Computed values

1. Ti4Ru3 (R-3, No. 148): r²SCAN mean energy of a set of vacancies 1.49 eV
2. Y2GeSi (P21/m, No. 11): r²SCAN mean energy of a set of vacancies 1.96 eV
3. TiMoCo2Si2 (Pmn21, No. 31): r²SCAN mean energy of a set of vacancies 2.53 eV
4. Zr3Nb2MnGe3 (Immm, No. 71): r²SCAN mean energy of a set of vacancies 2.49 eV
5. Ca2PtGa3 (Cm, No. 8): r²SCAN mean energy of a set of vacancies 1.30 eV
6. ScHfCo2Si2 (Pmn21): r²SCAN mean energy of a set of vacancies 2.54 eV
7. Hf4MoGe3 (I4/mcm, No. 140): r²SCAN mean energy of a set of vacancies 1.97 eV
8. Nb4Mo3Ge (Im-3m, No. 229): r²SCAN mean energy of a set of vacancies 2.42 eV
9. ZrRhSi (Pnma, No. 62): r²SCAN mean energy of a set of vacancies 2.46 eV
10. orthorhombic TaNi3: r²SCAN mean energy of a set of vacancies 1.78 eV
11. V4Ir (I4/m): r²SCAN mean energy of a set of vacancies 3.08 eV
12. Ba7Pt5 (C2/m, No. 12): r²SCAN mean energy of a set of vacancies 1.09 eV
13. TiTaTc2 (Fm-3m, No. 225): r²SCAN mean energy of a set of vacancies 3.12 eV
14. LaThNiCuSi2 (P3m1, No. 156): r²SCAN mean energy of a set of vacancies 2.16 eV
15. LaMgSi (Pnma, No. 62): r²SCAN mean energy of a set of vacancies 1.49 eV
16. LiY4Si3 (I4/mcm): r²SCAN mean energy of a set of vacancies 1.90 eV
17. ScMgAu2 (Fm-3m, No. 225): r²SCAN mean energy of a set of vacancies 1.22 eV
18. HoBeSi (I41md, No. 109): r²SCAN mean energy of a set of vacancies 2.57 eV
19. WRu2Ir (Ama2, No. 40): r²SCAN mean energy of a set of vacancies 3.20 eV
20. Sr14Mg27Sb28 (P3, No. 143): r²SCAN mean energy of a set of vacancies 1.74 eV
21. Ta4Re (I4/m, No. 87): r²SCAN mean energy of a set of vacancies 3.35 eV
22. Zr2TcAl3 (P63/mmc, No. 194): r²SCAN mean energy of a set of vacancies 2.56 eV
23. NbMnCo2 (Imm2, No. 44): r²SCAN mean energy of a set of vacancies 1.62 eV
24. Zr2CoAl3 (P63/mmc, No. 194): r²SCAN mean energy of a set of vacancies 2.39 eV